Calculated properties

WC run on KRhSe₂ (space group R3̄m) finished: calculated E_gap = 0.7 eV
PET-OMat-S (machine-learned potential) run on Mg₂CdN₂ (space group I4/mmm) finished: elastic tensor component C44 = 11.02 GPa, VRH Poisson's ratio = 0.332
PBEsol0 run on KGeO₆I (space group P312), ε_[11̄00] = -1.2%, uniaxial finished: volume = 14 Å³ per atom
optPBE-vdW run on SrSbAsO6 (space group P312) finished: calculated minimum direct energy gap = 3.015 eV
DFT-LDA run on FrRbLuInI₆ (space group F4̄3m) finished: electron effective mass = 0.32 m_0
HISS run on SnSi₄C (space group Imm2) finished: volume = 18 Å³ per atom
PET-OMat-S (machine-learned potential) run on Hg₄SeS₃ (space group P4̄3m) finished: volume = 28 Å³ per atom
HSE03 run on ZnSiF6 (space group R-3) finished: calculated minimum direct energy gap = 8.268 eV